Calculated properties

With scalar-relativistic PBE0, we obtain for an isolated pair of neutral Cl and Hf atoms (lowest electronic state found, relative to the separate atoms) (remark: not checked against measurements; lacks spin-orbit coupling, which matters here) an energy relative to the separated atoms at R = 1.6 Å of 5.986 eV, an energy relative to the separated atoms at R = 1.8 Å of -1.087 eV and an energy relative to the separated atoms at R = 2 Å of -4.035 eV.

Calculations on an isolated system of one neutral rubidium atom and one neutral palladium atom (lowest electronic state found, relative to the separated-atom limit) with scalar-relativistic CCSD(T) (remark: not checked against measurements) yield an energy relative to the separated atoms at R = 1 Å of 192.1 eV, an energy relative to the separated atoms at R = 1.1 Å of 119.3 eV, an energy relative to the separated atoms at R = 1.2 Å of 75.18 eV, an energy relative to the separated atoms at R = 1.3 Å of 47.68 eV, an energy relative to the separated atoms at R = 1.4 Å of 30.13 eV and an energy relative to the separated atoms at R = 1.5 Å of 18.78 eV.